Formula  Symmetry  Functional  Remark  Result
ZrCO4  I-42m, no. 121  r2SCAN+rVV10  -  formation energy -2.5 eV per atom
MoFe3Au3ZnSn  P4mm  r2SCAN  -  formation energy 0.0 eV per atom
TiCr2FeTe6  P-31m, no. 162  r2SCAN  the magnetic order is undecided  magnetic moment 0.2 μB per atom
NiCuO2  C2/m, no. 12  r2SCAN+U  -  volume 10 Å³ per atom
Nb2Sr  Cmcm, no. 63  r2SCAN  -  volume 31 Å³ per atom
AlO4N  F-43m, no. 216  HSE06  -  calculated least direct gap 2.58 eV
TeSe2  P3m1, no. 156  r2SCAN+D4  -  magnetic moment 0.0 μB per atom
B2 VRu  Pm-3m  r2SCAN  -  shear modulus 101 GPa; Young's modulus 266 GPa
GaCo3  P4/mmm, no. 123  r2SCAN  -  magnetisation μ0M in r2SCAN 1.29 T
Co5Mo6Si7  C2/m, no. 12  r2SCAN  -  bulk modulus 270 GPa
Ru2NiCuO6  Pc, no. 7  r2SCAN+U  -  magnetic moment 0.0 μB per atom
spinel TiMn2O4  Fd-3m, no. 227  r2SCAN+U  -  bulk modulus 163 GPa